Sc8Si3Te4S in R-3m was studied in r2SCAN, where its lightness in the CIE L*a*b* color space equals 68, its color coordinate a* equals 6, its yellowness (b*) equals 1 and its CIELAB chroma equals 6. Cs2Zn3NpF12 in R-3m was studied in r2SCAN, where its theoretical energy gap equals 1.68 eV. Within r²SCAN+rVV10, Rb₈H₃Cl₄F in R3̄m is found to have an energy offset between the first and second valence bands of 0.00 eV. Within r2SCAN, SnZnRh₂ in Fm3̄m is found to have an interband contribution to ε_2 at 0.5 eV of 12, an interband contribution to ε_2 at 0.75 eV of 21, an interband contribution to ε_2 at 1 eV of 19, an interband contribution to ε_2 at 1.25 eV of 17, an interband contribution to ε_2 at 1.5 eV of 16 and an interband contribution to ε_2 at 2 eV of 16. Ga₂CaTe₄ in Cccm was studied in r²SCAN+rVV10 shifted to the HSE06 gap, where its refractive index n (λ → ∞) equals 2.98, its clamped-ion dielectric permittivity ε(∞) equals 8.88, its index of refraction n for 589 nm light equals 3.56, its long-wavelength refractive-index anisotropy equals 0.349, its 589 nm birefringence equals 0.435 and its threshold energy for direct absorption of 1 per micrometer equals 2.20 eV. Sn₂PtMg in Cmcm was studied in r2SCAN, where its ΔH_f equals -0.41 eV atom⁻¹. Pb₃SbBr₃ in P2₁/m was studied in r²SCAN+rVV10, where its occupied Sb 5p band center relative to the valence band maximum equals -2.02 eV, its n(Br 4p) per atom summed over filled states equals 5.4 and its occupied Br 4p band center relative to the valence band maximum equals -3.39 eV. K2NpSbSe4 in P2/m was studied in r²SCAN+rVV10, where its nearest-neighbour bond length d(Sb–Se) equals 2.90 Å, its nearest-neighbour bond length d(Np–Se) equals 2.94 Å and its nearest-neighbour bond length d(K–Se) equals 3.27 Å. Within r2SCAN, ReSr₂O₃N in Cmcm is found to have a magnetization M of 0.06 Bohr magnetons per atom. UPtSn in P-62m was studied in r2SCAN, where its mean U Bader volume equals 21.6 Å3, its mean Pt Bader volume equals 24.8 Å3 and its mean Sn Bader volume equals 21.5 Å3. V₆Cu₂O₁₅ in P1̄ was studied in r²SCAN+U, where its stiffness matrix element C44 equals 40.4 GPa, its stiffness matrix element C55 equals 40.2 GPa, its stiffness matrix element C66 equals 45.3 GPa, its stiffness matrix element C14 equals -2.2 GPa, its stiffness matrix element C15 equals 2.6 GPa and its stiffness matrix element C16 equals -4.9 GPa. P₁₁H₃ in Cm was studied in r²SCAN+rVV10, where its theoretical direct band gap equals 1.51 eV. Within r2SCAN, Sr2Au5Sn2 in C2/m is found to have a Sr 4d partial density of states at the Fermi level per eV per Sr atom of 0.41, an Au 5d partial density of states at the Fermi level per eV per Au atom of 0.073, a Sn 5s partial density of states at the Fermi level per eV per Sn atom of 0.065 and a Sn 5p partial density of states at the Fermi level per eV per Sn atom of 0.62. Within r2SCAN, Ba2Ag5Ga4 in C2/m is found to have a n(Ga 4p) per atom summed over filled states of 2.7 and a barycentre of the filled part of the Ga 4p band referenced to the Fermi energy of -2.94 eV. Cu4Au3Zn4 in Immm was studied in r2SCAN, where its mean Cu Bader volume equals 12.1 Å3, its mean Au Bader volume equals 18.9 Å3 and its mean Zn Bader volume equals 12.1 Å3. GaIr₂CaP in P4/nmm was studied in r2SCAN, where its ε′(633 nm) equals 0.80 and its imaginary dielectric function ε_2(633 nm) equals 15. Fe₄WTi in F4̄3m was studied in r2SCAN, where its magnetization M equals 1.49 Bohr magnetons per atom. nickel diarsenide (NiAs₂) in Pbca was studied in r2SCAN, where its electric field gradient (EFG) V_zz at nickel nuclei equals -1.73 ×10²¹ V/m², its EFG asymmetry parameter η at the Ni site equals 0.67, its Ni quadrupolar coupling magnitude equals 6.78 MHz and its highest ν_NQR(Ni) equals 3.64 MHz. Within r2SCAN, AgPdSrBa in Amm2 (remark: metallic, and in good metals electrons carry most of the heat) is found to have an electronic thermal conductivity LσT at 300 K (Wiedemann–Franz) of 39 W/m-K, a Pugh ratio (K/G) of 2.03, a longitudinal speed of sound of 3.01 km s⁻¹, a v_t of 1.64 km s⁻¹, an average sound velocity of 1.83 km s⁻¹, a θ_D of 173 K and a κ_L,min of 0.35 W/m-K. Within r2SCAN, AgYBaO₃ in P2₁/m is found to have a n(O 2p) per atom summed over filled states of 5.1 and an occupied O 2p band center relative to the valence band maximum of -1.75 eV. Within r²SCAN+rVV10, SnTe₃ in P4/nmm is found to have a ΔH_f of -0.09 eV atom⁻¹. Ni₅CoV₂ in Pbam was studied in r2SCAN, where its volume magnetization μ_0M equals 0.16 T and its degree of spin polarisation at the Fermi energy equals 94 %. K₄O₂F₆ in P1̄ was studied in r2SCAN, where its electric field gradient (EFG) V_zz at oxygen nuclei equals 8.00 ×10²¹ V/m², its EFG asymmetry parameter η at the O site equals 0.42, its O quadrupolar coupling magnitude equals 4.95 MHz and its highest ν_NQR(O) equals 1.44 MHz. Within r2SCAN, ThCr2Si2-type Ir₂YSi₂ is found to have an Y 4d partial density of states at the Fermi level per eV per Y atom of 0.56, an Ir 5d partial density of states at the Fermi level per eV per Ir atom of 0.29 and a Si 3p partial density of states at the Fermi level per eV per Si atom of 0.19.